Computed values

[r²SCAN+D3(BJ)] monoclinic CuCl4 (space group C2/m, no. 12): magnetic moment = 0.20 μ_B/atom
[r²SCAN+rVV10] monoclinic RuRhCo2Ni (space group Cm, no. 8): magnetic moment = 1.15 μ_B/atom
[r²SCAN+rVV10] orthorhombic Ag2NiGaF8 (space group Cmmm, no. 65): magnetic moment = 0.08 μ_B/atom
[DFT (LDA)] tetragonal U2Ni2In(100) surface (space group P4/mbm, no. 127), 7.4 Å slab: magnetic moment = 0.54 μ_B/atom
[HISS] orthorhombic MnFe3Co(100) surface (space group Imm2, no. 44), 3.6 Å slab: magnetic moment = 3.03 μ_B/atom
[DFT (LDA)] tetragonal UBi2(100) surface (space group P4/nmm, no. 129), 4.4 Å slab (remark: not the ground state): magnetic moment = 0.66 μ_B/atom
[DFT-PBEsol] tetragonal ZrMn2B2(100) surface (space group I4/mmm, no. 139), 6.7 Å slab: magnetic moment = 0.61 μ_B/atom
[DFT-HSE06] TiIr2RhAl4 (space group R-3m), (11-20) surface, 8.5 Å film (remark: not the ground state): magnetic moment = 0.04 μ_B/atom
[DFT-PBEsol] tetragonal Fe4Pd4Ni(001) surface (space group I4/mmm, no. 139), 5.4 Å slab: magnetic moment = 1.56 μ_B/atom
[MS0] half-Heusler DyPtSb: magnetic moment = 1.64 μ_B/atom
[DFT (LDA)] tetragonal Co2Ni(100) surface (space group I4/mmm, no. 139), 3.7 Å slab: magnetic moment = 1.41 μ_B/atom
[DFT-r2SCAN] MgMnRhPt, (110) surface slab, thickness ≈ 9 Å: magnetic moment = 1.19 μ_B/atom
[HSE03] CoPt, (10-10) surface slab, thickness ≈ 9 Å: magnetic moment = 1.21 μ_B/atom
[TASK] Be6Mn8Si6O24SeS (space group P23) (remark: not the ground state): magnetic moment = 0.87 μ_B/atom
[DFT-HSE06] rhombohedral La2CoMnO6(11-20) surface, 10.9 Å slab: magnetic moment = 0.60 μ_B/atom
[PBEsol+SOC] tetragonal MnPdP (space group P4/nmm, no. 129): magnetic moment = 0.63 μ_B/atom
[DFT (LDA)] tetragonal HfFe4Ge6(100) surface (space group I-42m, no. 121), 9.1 Å slab: magnetic moment = 0.26 μ_B/atom
[HISS] Tb3Y2Ru2O12 (space group C2/m): magnetic moment = 1.11 μ_B/atom
[PBEsol+U+SOC] orthorhombic GdSn2(010) surface (space group Cmcm, no. 63), 8.1 Å slab: magnetic moment = 2.39 μ_B/atom
[r²SCAN+rVV10] tetragonal Ti2TaCo3(101) surface (space group P4/mmm, no. 123), 11.0 Å slab: magnetic moment = 0.49 μ_B/atom
[DFT (LDA)] tetragonal Cr2Ru4BeSn (space group P4/mmm, no. 123) (remark: doubtful): magnetic moment = 0.13 μ_B/atom
[DFT-PBEsol] tetragonal CoCu3Al5(100) surface (space group I-4m2, no. 119), 4.0 Å slab: magnetic moment = 0.00 μ_B/atom
[DFT-PBEsol] trigonal BaMnWO6(11-20) surface (space group P312, no. 149), 5.1 Å slab: magnetic moment = 0.33 μ_B/atom
[DFT-HSE06] tetragonal Ir2NiO6 (space group P42/mnm, no. 136): magnetic moment = 0.22 μ_B/atom